{"compound": "interface of MgS0.75Se0.125Te0.125 with CdMgS (Cd content 6.25%), strained to GaAs (110)", "method": "HSE06 with spin–orbit coupling", "band offset CBM(Cd0.0625Mg0.9375S) − CBM(MgS0.75Se0.125Te0.125) [eV]": -0.0924, "band offset VBM(MgS0.75Se0.125Te0.125) − VBM(Cd0.0625Mg0.9375S) [eV]": 1.08, "calculated Eg(MgS0.75Se0.125Te0.125) [eV]": 3.28, "calculated Eg(Cd0.0625Mg0.9375S) [eV]": 4.26}
{"compound": "Ta2N (0001) [P-31m]/LaRu2 (111) [Fd-3m] interface", "method": "r²SCAN+rVV10", "interfacial work of separation [J m-2]": 3.61, "d_min (film–substrate) [angstrom]": 2.54, "contact potential difference [eV]": 2.06}
{"compound": "amorphous Sc0.7B0.3O1.5 on 4H-SiC", "method": "r²SCAN with hybrid band edges", "remark": "a learned potential made the glass; this method failed a lab check: barrier for electrons", "conduction band offset (CBO, Sc0.7B0.3O1.5 minus 4H-SiC) [eV]": 1.11}
{"compound": "ZnTe/Al0.75Ga0.25Sb on ZnTe(110)", "method": "HSE06 with spin–orbit coupling", "band offset VBM(ZnTe) − VBM(Al0.75Ga0.25Sb) [eV]": -0.582, "calculated Eg(ZnTe) [eV]": 1.99, "calculated Eg(Al0.75Ga0.25Sb) [eV]": 1.29}
{"compound": "WC (10-10) [P-6m2]/Ag3PS4 (010) [Pmn2_1] interface, fit 2", "method": "r²SCAN+rVV10", "remark": "this method failed a lab check: work of separation", "interfacial work of separation [J m-2]": 1.07}
{"compound": "palmierite-type Ba3Nb2O8", "space_group": "R-3m", "method": "G₀W₀@r²SCAN (with r²SCAN's spin-orbit coupling added)", "calculated minimum direct band gap (G0W0+SOC) [eV]": 6.80, "calculated difference between the direct and fundamental band gaps (G0W0+SOC) [eV]": 0.09}
{"compound": "MnPS3 (001) [C2/m]/Si (110) [Fd-3m] interface, fit 2", "method": "r²SCAN+rVV10", "interfacial work of separation [J m-2]": 0.222, "d_min (film–substrate) [angstrom]": 3.17, "interface dipole Δ [eV]": -0.120}
{"compound": "Fm-3m NbN(100) on C2/m Lu2Si2O7(110)", "method": "r²SCAN+rVV10", "remark": "this method failed a lab check: work of separation", "interfacial work of separation [J m-2]": 1.25}
{"compound": "Si2CN4 (100) [Aea2]/SrSe (100) [Fm-3m] interface", "method": "r²SCAN+rVV10", "interfacial work of separation [J m-2]": 0.964, "d_min (film–substrate) [angstrom]": 2.37, "interface dipole Δ [eV]": 1.87}
{"compound": "Rh (111) on NaCl (001)", "method": "r²SCAN+rVV10", "metal–substrate distance [angstrom]": 2.76}
{"compound": "I4/mmm VNi3(001) on Fm-3m Cu(100), fit 2", "method": "r²SCAN+rVV10", "interfacial work of separation [J m-2]": 4.99, "d_min (film–substrate) [angstrom]": 2.52, "contact potential difference [eV]": 0.186}
{"compound": "MoSe2 (0001) [P6_3/mmc] covered by ZrSiO4 (100) [I4_1/amd]", "method": "r²SCAN+rVV10 with HSE06 band edges", "band offset VBM(ZrSiO4) − VBM(MoSe2) [eV]": -3.55, "band offset CBM(ZrSiO4) − CBM(MoSe2) [eV]": 1.54}
{"compound": "Ca2Ta2O7 (110) [Fd-3m] covered by HfO2 (110) [Fm-3m]", "method": "r²SCAN+rVV10 with HSE06 band edges", "band offset VBM(HfO2) − VBM(Ca2Ta2O7) [eV]": -1.35, "band offset CBM(HfO2) − CBM(Ca2Ta2O7) [eV]": 0.370}
{"compound": "CdS (0001)A [P6_3mc]/BaMg2Sb2 (0001) [P-3m1] interface", "method": "r²SCAN+rVV10", "interfacial work of separation [J m-2]": 0.935, "d_min (film–substrate) [angstrom]": 2.63, "interface dipole Δ [eV]": 0.589}
{"compound": "Zr2Si (101) [I4/mcm]/GaP (110) [F-43m] interface", "method": "r²SCAN+rVV10", "remark": "this method failed a lab check: work of separation", "interfacial work of separation [J m-2]": 2.03}
{"compound": "Pa-3 PdAs2(100) on R-3m NaLuS2(10-14)", "method": "r²SCAN+rVV10", "d_min (film–substrate) [angstrom]": 2.38, "interface dipole Δ [eV]": 0.658}
{"compound": "a-HfO2 with a TaSi metal gate", "method": "r2SCAN", "remark": "a learned potential made the glass", "vacuum work function of the separated metal slab [eV]": 4.23, "W_sep (unrelaxed) [J m-2]": 1.83}
{"compound": "CrSi2", "space_group": "I4/mmm", "method": "r²SCAN+rVV10", "interfacial adhesion work with GaN(10−10) computed using r2SCAN+rVV10 [J m-2]": 2.78}
{"compound": "Au3LaY2", "space_group": "Cmmm", "method": "r2SCAN", "remark": "with spin-orbit coupling", "energy relative to competing phases [meV/atom]": 73}
{"compound": "Zn4BeS5", "space_group": "I-4m2", "method": "HSE06 with spin-orbit coupling where it matters, over all directions", "me* [m0]": 0.25}
{"compound": "ScRh3 (100) [Pm-3m]/YB4 (110) [P4/mbm] interface", "method": "r²SCAN+rVV10", "interfacial work of separation [J m-2]": 4.80, "d_min (film–substrate) [angstrom]": 1.98, "contact potential difference [eV]": 0.0620}
{"compound": "PbSe (110) [Fm-3m]/RbHoSe2 (10-14) [R-3m] interface", "method": "r²SCAN+rVV10", "interfacial work of separation [J m-2]": 0.478, "d_min (film–substrate) [angstrom]": 2.95, "interface dipole Δ [eV]": 0.549}
{"compound": "ZnTiO3 (0001) [R-3] covered by SrO (100) [Fm-3m]", "method": "r²SCAN+rVV10 with HSE06 band edges", "band offset VBM(SrO) − VBM(ZnTiO3) [eV]": 1.78, "band offset CBM(SrO) − CBM(ZnTiO3) [eV]": 1.79}
{"compound": "ZnSe (110) [F-43m] covered by Bi2O2Se (103) [I4/mmm]", "method": "r²SCAN+rVV10 with HSE06 band edges", "band offset VBM(Bi2O2Se) − VBM(ZnSe) [eV]": -0.00515, "band offset CBM(Bi2O2Se) − CBM(ZnSe) [eV]": -1.40}
{"compound": "Fm-3m Au(100) on R-3m KNdTe2(10-11), fit 2", "method": "r²SCAN+rVV10 with HSE06 band edges", "remark": "this method failed a lab check: a barrier's change between two metals on one substrate; 4f levels left out", "electron injection barrier [eV]": 0.837, "hole injection barrier [eV]": 0.752}
{"compound": "MoO2 (010) [P2_1/c]/ScSi (001) [Cmcm] interface, fit 4", "method": "r²SCAN+rVV10", "interfacial work of separation [J m-2]": 2.31, "d_min (film–substrate) [angstrom]": 1.89, "contact potential difference [eV]": 2.41}
{"compound": "GeTe (11-20) [R3m] covered by MgS (100) [Fm-3m]", "method": "r²SCAN+rVV10 with HSE06 band edges", "band offset VBM(MgS) − VBM(GeTe) [eV]": -1.33, "band offset CBM(MgS) − CBM(GeTe) [eV]": 1.80}
{"compound": "PbO/SnSe2 van der Waals heterostructure", "method": "r²SCAN+rVV10 with HSE06 band edges", "remark": "unreliable, as it has next to no gap", "band offset CBM(PbO) − CBM(SnSe2) [eV]": 2.78}
{"compound": "Fm-3m Pb(110) on I4/mmm Li2CN2(101)", "method": "r²SCAN+rVV10", "d_min (film–substrate) [angstrom]": 2.95, "interface dipole Δ [eV]": 0.798}
{"compound": "Si (100) [Fd-3m] covered by AcOBr (001) [P4/nmm]", "method": "r²SCAN+rVV10 with HSE06 band edges", "band offset VBM(AcOBr) − VBM(Si) [eV]": -2.78, "band offset CBM(AcOBr) − CBM(Si) [eV]": 1.29}
{"compound": "Pd5B2 (100) [C2/c]/Bi2GeTe4 (0001) [R-3m]", "method": "r²SCAN+rVV10 with HSE06 band edges", "remark": "this method failed a lab check: a barrier's change between two metals on one substrate", "hole injection barrier [eV]": 0.765}
{"compound": "MoTe2 (0001) [P6_3/mmc] covered by OsAl2 (101) [I4/mmm]", "method": "r²SCAN+rVV10 with HSE06 band edges", "band offset VBM(OsAl2) − VBM(MoTe2) [eV]": 0.569, "band offset CBM(OsAl2) − CBM(MoTe2) [eV]": 0.394}